Computed values

Task: estimate the PBE0-D3(BJ)//ωB97X-D3(BJ) result for the gas-phase dissociative ionization e⁻ + GeCl3(acac) → GeCl2(acac) + Cl⁺ + 2 e⁻ (acac: acetylacetonato) (remark: not checked against measurements).
Answer: thermochemical threshold Eth(0 K) 16.34 eV

Q: What does r2SCAN-D4//ωB97X-D3(BJ) give for the gas-phase dissociative ionization e⁻ + C2H3Cl → CH2CCl + H⁺ + 2 e⁻ (parent molecule: chloroethylene)?
A: The thermochemical threshold Eth(0 K) is 17.97 eV.

Q: What does PBE0-D3(BJ)//ωB97X-D3(BJ) give for the gas-phase ion-pair formation e⁻ + Ge(OMe)4 → Ge(OMe)3⁻ + OCH3⁺ (rearranged) + e⁻ (remark: not checked against measurements)?
A: The thermochemical threshold Eth(0 K) is 8.54 eV.

Q: What does r2SCAN-D4//ωB97X-D3(BJ) give for the gas-phase dissociative ionization e⁻ + SiF(NMe2) → SiF + NMe2⁺ + 2 e⁻ (remark: not checked against measurements; a ground state's spin is unsure; the ion is taken intact, though it has a lower isomer)?
A: The thermochemical threshold Eth(0 K) is 12.58 eV.

Q: What does r2SCAN-D4//ωB97X-D3(BJ) give for the gas-phase dissociative ionization e⁻ + BeBr → Be + Br⁺ + 2 e⁻ (remark: not checked against measurements)?
A: The thermochemical threshold Eth(0 K) is 15.43 eV.

Task: estimate the B2GP-PLYP-D3(BJ)//ωB97X-D3(BJ) result for O⁺ fragment ion production via e⁻ + ReO₃(OH) → ReO₂(OH) + O⁺ + 2e⁻ in the gas phase (remark: not checked against measurements).
Answer: thermochemical threshold Eth(0 K) 19.73 eV

Q: What does B2GP-PLYP-D3(BJ)//ωB97X-D3(BJ) give for the electron-induced heterolytic cleavage BCl₂Br → BClBr⁺ + Cl⁻ in the gas phase (remark: not checked against measurements)?
A: The thermochemical threshold Eth(0 K) is 8.65 eV.

Task: estimate the ωB97M-V//ωB97X-D3(BJ) result for the gas-phase dissociative ionization e⁻ + YCl3(NHMe2) → YCl2(NHMe2) + Cl⁺ + 2 e⁻ (remark: not checked against measurements).
Answer: thermochemical threshold Eth(0 K) 18.78 eV

Task: estimate the B2GP-PLYP-D3(BJ)//ωB97X-D3(BJ) result for the gas-phase ion-pair formation e⁻ + HfCl4(OMe2) → HfCl4⁻ + Me2O⁺ + e⁻ (remark: not checked against measurements).
Answer: thermochemical threshold Eth(0 K) 9.58 eV

Task: estimate the PBE0-D3(BJ)//ωB97X-D3(BJ) result for the gas-phase dissociative electron attachment e⁻ + CoHCl2 → CoCl2⁻ + H (remark: not checked against measurements).
Answer: thermochemical threshold Eth(0 K) -1.28 eV

Task: estimate the CCSD(T)//ωB97X-D3(BJ) result for the dissociative attachment process e + BCl(NH₂) → Cl⁻ + B(NH₂) in the gas phase (remark: not checked against measurements).
Answer: thermochemical threshold Eth(0 K) 0.08 eV

Q: What does PBE0-D3(BJ)//ωB97X-D3(BJ) give for the gas-phase dissociative ionization e⁻ + nBu → 1-C4H8 + H⁺ + 2 e⁻ (parent molecule: butyl radical) (remark: not checked against measurements)?
A: The thermochemical threshold Eth(0 K) is 15.14 eV.

Q: What does PBE0-D3(BJ)//ωB97X-D3(BJ) give for the gas-phase ion-pair formation e⁻ + AsH2(iPr) → AsH2⁻ + iPr⁺ + e⁻ (remark: not checked against measurements)?
A: The thermochemical threshold Eth(0 K) is 8.57 eV.

Task: estimate the r2SCAN-D4//ωB97X-D3(BJ) result for the gas-phase dissociative ionization e⁻ + LaBr2 → LaBr⁺ + Br + 2 e⁻ (remark: not checked against measurements).
Answer: thermochemical threshold Eth(0 K) 10.31 eV

Task: estimate the B2GP-PLYP-D3(BJ)//ωB97X-D3(BJ) result for the gas-phase ion-pair formation e⁻ + PHMe → PMe⁺ + H⁻ + e⁻ (remark: not checked against measurements).
Answer: thermochemical threshold Eth(0 K) 11.43 eV

Q: What does PBE0-D3(BJ)//ωB97X-D3(BJ) give for the gas-phase dissociative electron attachment e⁻ + Mo(NtBu)(NH2)2 → Mo(NH2)2⁻ + NtBu (remark: not checked against measurements; a ground state's spin is unsure)?
A: The thermochemical threshold Eth(0 K) is 3.90 eV.